Simulation summary

AlZnTi6 [Fm-3m] / r2SCAN meta-GGA / crystal density 4.81 g/cm^3 / energy relative to the most stable decomposition products 15 meV per atom / crystal binding energy relative to isolated atoms 4.34 eV per atom / D(E_F) 0.82 per eV per atom
CaZnHf2O6 [R-3] / r2SCAN meta-GGA / volume 12.5 Å³ per atom
GaSc3O [Pm-3m] / r2SCAN meta-GGA / formation energy per atom -1.64 eV per atom
AgCl(110) (Fm-3m) on a Gd2O3(110) (Ia-3) substrate / r2SCAN+rVV10 / separation work 1.29 J m-2 / minimum distance across the interface d_min 2.15 Å / interface dipole potential 2.71 eV
1L-HfSe2/1L-PtTe2 / r2SCAN+rVV10 with HSE06 band edges (remark: unreliable, as it has next to no gap; this method failed a lab check: barrier for holes) / valence band offset ΔE_v (positive if lower in HfSe2) 1.19 eV
AlB2(10-11) (P6/mmm) on a SnF4(001) (I4/mmm) substrate / r2SCAN+rVV10 / minimum distance across the interface d_min 1.69 Å / interface dipole potential -2.43 eV
ScZrTiOs3 [P63mc] / r2SCAN meta-GGA / crystal density 12.36 g/cm^3 / energy relative to the most stable decomposition products 131 meV per atom / crystal binding energy relative to isolated atoms 6.93 eV per atom / D(E_F) 0.87 per eV per atom
LiH(100) (Fm-3m) on CdTe(100) (F-43m) / r2SCAN+rVV10 with HSE06 band edges / valence band offset ΔE_v (positive if lower in CdTe) -1.08 eV / conduction band offset ΔE_c (positive if lower in CdTe) 1.59 eV
Ti(0001) (P6_3/mmc) on a Cu3AsS4(110) (Pmn2_1) substrate / r2SCAN+rVV10 / minimum distance across the interface d_min 2.31 Å / interface dipole potential -0.309 eV
GaP(110)/In interface / r2SCAN with HSE06 band edges (remark: this method failed a lab check: a barrier's change between two contacts on one III–V crystal; this method failed a lab check: a barrier's change between two nitrides or other such compounds on Si or Ge) / electron injection barrier 1.59 eV / hole injection barrier 0.642 eV [experiment: In on GaP: Schottky barrier for holes 1.04 eV ((110) face, laterally homogeneous, image-force corrected, I/V)]
ZrSiO4(100) (I4_1/amd) on a KErS2(0001) (R-3m) substrate / r2SCAN+rVV10 / separation work 0.228 J m-2 / minimum distance across the interface d_min 2.84 Å / interface dipole potential 1.25 eV
Gd2BiO2(001) (I4/mmm) on a NaTmS2(10-14) (R-3m) substrate / r2SCAN+rVV10 (remark: this method failed a lab check: work of separation) / separation work 1.17 J m-2